[r²SCAN] amorphous InGaZnO4, In atom (neighbours O at 2.08, 2.12, 2.21 and 2.23 Å; nearest metal Zn at 2.84 Å; 1.8 Å from the defect) with the most spin in its sphere at an O vacancy (charge +1; the missing O was bonded to 3 In and 1 Zn; nearest metals In at 1.8 Å, Zn at 1.9 Å, In at 2.5 Å, In at 2.6 Å and Ga at 3.5 Å) (remark: a learned potential made the glass; this form is never the stable one in HSE06): integrated s spin density within the atom's PAW sphere = 0.098 electrons, spin-up minus spin-down p occupancy of the atom's PAW sphere = 0.094 electrons, d-projected spin population within the atomic PAW sphere = 0.009 electrons